DFT results

- non-crystalline InGaZnO4, O atom (neighbours Ga at 1.88 Å (which has 4 O), Ga at 1.95 Å (5 O), Zn at 2.03 Å (4 O), In at 2.14 Å (5 O)), defect-free, melt-quenched sample 8, broadened by 1 eV, energy scale aligned to the experimental peak of ZnO: LAK with a full core hole on r2SCAN geometries (remark: such values missed their lab check; a learned potential made the glass) E_onset (O K-edge, σ = 0.25 Mb) 533.06 eV, O K-edge XAS intensity-weighted average energy (IWAE, 528–548 eV) 538.82 eV, energy position of peak 1 of 2 in the O K-edge X-ray absorption near-edge structure 535.7 eV, O K-edge XAS peak position (peak 2 of 2) 541.9 eV
- a-SiO2 with a surface OH coverage of 4.1 per nm², reaction [CHO2]* + HfCp(NMe2)3 → NMe2* + [CHO2]Hf(C5H5)(NMe2)2 (HfCp(NMe2)3 = (cyclopentadienyl)tris(dimethylamido)hafnium) at a full inhibitor layer of HCOOH (bound by HCOOH + OH* → CHO2* + H2O; 4.1 per nm²), less one molecule per cell,, A = 1.45 nm² per cell: optB88-vdW//r2SCAN+rVV10 (remark: not checked against measurements; one patch of a glass that a learned potential made; the slab has a lower form) ΔE_r for forming the adsorbed products from the non-interacting reactants -1.01 eV